{"formula": "LiFe6P4", "sg": "P-6m2", "xc": "r2SCAN", "remark": "doubtful", "mean atomic volume [Å³ per atom]": 12}
{"formula": "TaN", "sg": "I4_1md", "case": "-2% (001) biaxial strain", "xc": "GLLB-SC", "hole conductivity effective mass (directional harmonic mean) [m_e]": 0.193}
{"formula": "PbGeO2", "sg": "Cmc2_1", "xc": "rev-vdW-DF2", "E_f [eV per atom]": -1.2}
{"formula": "Zr3GeO8", "sg": "C2/m", "xc": "rigid-ion Morse (force field)", "lowest zone-center optical phonon frequency (negative if imaginary) [1/cm]": 168.5}
{"formula": "ordered TiPtGe0.5Si0.5", "sg": "R3m", "xc": "PBE0", "calculated direct band gap [eV]": 2.734}
{"formula": "MgPbZnS3", "sg": "Imm2", "xc": "PBE0@PBE", "calculated band gap E_g [eV]": 2.0}
{"formula": "KLaSn2O6", "sg": "P4/mmm", "case": "under uniaxial strain of +3% in the [001] direction, other dimensions fixed", "xc": "TASK", "calculated band gap E_g [eV]": 2.6}
{"formula": "SnCuO2", "sg": "P4mm", "xc": "PBE+D3(BJ)", "DOS within ~0.2 eV of E_F [states/eV per atom]": 0.439, "average Fermi velocity [10⁵ m/s]": 3.261, "Hill shear modulus [GPa]": 16.30, "E_Hill [GPa]": 42.81, "single-crystal elastic constant C11 [GPa]": 142.9, "single-crystal elastic constant C12 [GPa]": 86.91}